Calculated properties

U₂PtC₂ [I4/mmm, no. 139] / PBEsol / magnetic moment 0.46 μB per atom
Sc₂TiNbGe₂ [P4̄m2, no. 115], -1.5% (001) biaxial strain / r²SCAN / εzz (z normal to the (001) plane) 0.882 %
Cd₃MnTe₄ [R3m, no. 160] / HSE06 / calculated energy gap 1.51 eV
Sr2Hf2ZrO8 [C2/m] / MACE-MPA-0 (machine-learned potential) / bulk modulus K 103 GPa
chalcopyrite ZnSiAs₂ / PBEsol / average volume per atom 21.4 Å3/atom
C₂₈H₁₄Cl₂N₄ [P1̄, no. 2] / LDA (remark: doubtful: it includes the strain energy of another functional's geometry) / formation enthalpy 0.02 eV per atom
Cu₂Al₃ [P3̄m1, no. 164], +2.4% strain along the [11̄00] axis, no transverse cell relaxation / HSE06 / DOS within ~0.2 eV of EF 0.201 states/eV per atom
LaNiSn [P6̄2m, no. 189] / MACE-MPA-0 (machine-learned potential) / C44 48.16 GPa / Poisson's ratio νH in the Hill approximation 0.297 / polycrystalline longitudinal sound velocity 3.868 km/s / transverse wave speed cT in a polycrystalline solid 2.080 km/s / Debye temperature (elastic) 245.8 K
Y₂Ag₂In₃ [C2/m, no. 12] / HSE06 / DOS within ~0.2 eV of EF 0.346 states/eV per atom
C₁₁H₈BrN₃O [P1̄, no. 2], under 1 GPa / RS-DDH / calculated smallest valence-to-conduction band gap at the same k-point 4.331 eV
AgAlS₂ [P4̄m2, no. 115] / HSE06 (remark: doubtful: it includes the strain energy of another functional's geometry) / ΔE relative to the I4̄2d configuration 37.91 meV atom⁻¹
ZnN₂O₆ [Pa3̄, no. 205], -1.6% uniaxial strain parallel to [110] / PET-OMat-S+D3(BJ) (machine-learned potential) / average volume per atom 11.9 Å3/atom